Calculated properties

At the RPBE ΔSCF on r2SCAN+rVV10 geometries level, a surface W atom (bonded to H and 10 W, and to C of the adsorbate; 0.1 Å above the adsorbate-free surface's top heavy atom; one of 4 alike) beside intact adsorbed RuCp2 on adsorbate-free W(110) (adsorbate coverage of 0.88 per nm²) (remark: its lab check passed, but had no case like this; partly dissociated, with a bond stretched by over 18%) shows a W 4f7/2 binding energy (referenced to the Fermi level, calibrated to one measured line) of 31.29 eV and a ΔBE(W 4f7/2) vs. the substrate peak of -0.10 eV.